First-principles data

G0W0 with the Bethe-Salpeter equation (from r2SCAN) gives Li2TiCl6 (R-3) a calculated G0W0+BSE optical gap of 3.01 eV, a lowest zero-momentum exciton energy EX (G0W0/BSE) of 3.04 eV and a calculated exciton binding energy included in the optical gap of 1.41 eV.